Computed values

| crystal | space group | functional | remark | compression modulus [GPa] | experiment |
|---|---|---|---|---|---|
| wurtzite AlAs | P63mc | GGA-PBE | - | 67 | AlAs (F-43m): bulk modulus = 77.2 GPa |
| aluminum gallium arsenide (AlGa2As3) | I-4m2, tetragonal | GFN1-xTB (tight binding) | - | 59 | - |
| Zn5S2Se2Te | I-4m2, tetragonal | Stillinger-Weber (force field) | - | 84 | - |
| HfSnS2Se2 | Pm, monoclinic | PET-OMat-S+D3(BJ) (machine-learned potential) | - | 36 | - |
| ordered CaSe0.75S0.25 | Pm-3m, cubic | r²SCAN | - | 54 | - |
| SnPtS4 | C2/m | vdW-DF | - | 32 | - |
| SnGeSi2O8 | P1, triclinic | rigid-ion Morse (force field) | - | 50 | - |
| tetragonal MgH2 | - | PET-OMat-S (machine-learned potential) | - | 50 | bulk modulus = 45 GPa (TiO2 type) |
| ordered Si1.5Ge0.5C | Imm2, orthorhombic | SevenNet-l3i5 (machine-learned potential) | - | 118 | - |
| Li3AgH4F8 | R-3m, rhombohedral | GGA-PBEsol | - | 47 | - |
| FeTeS | Pmn21, orthorhombic | r²SCAN | - | 116 | - |
| Th3Sc intermetallic | Pm-3m, cubic | r²SCAN | - | 53 | - |
| Zn4Si3GeN8 | P1 | PET-MAD-S 1.6 (machine-learned potential) | - | 179 | - |
| ordered Mg0.8Zn0.2O | R-3m, rhombohedral | GGA-PBEsol | - | 166 | - |
| Sb3As4P | R3m, rhombohedral | MACE-MPA-0 (machine-learned potential) | doubtful: it relaxed to a cell whose proportions differ from the given one's by over 8% | 39 | - |
| Ga3Al2PSb2As2 | Cm, monoclinic | PET-OMat-S (machine-learned potential) | - | 57 | - |
| HfGeSi4N8 | Pm, monoclinic | MACE-MPA-0 (machine-learned potential) | - | 192 | - |
| Be6Te5S | Cm, monoclinic | GGA-PBEsol | - | 65 | - |
| Zn3CdS3Se | Amm2 | Stillinger-Weber (force field) | - | 80 | - |
| platinum palladium silicide (PtPdSi2) | Pmc21, orthorhombic | GGA-PBE | - | 162 | - |
| PtCu5 intermetallic | Cmmm, orthorhombic | MEAM (force field) | - | 153 | - |
| zinc cadmium rhodium oxide (ZnCdRh4O8) | F-43m, cubic | SevenNet-l3i5 (machine-learned potential) | - | 163 | - |
| W4SeTe7 | Pm | rVV10 | - | 41 | - |
| A15 Mo3Re | - | SevenNet-0 (machine-learned potential) | - | 312 | - |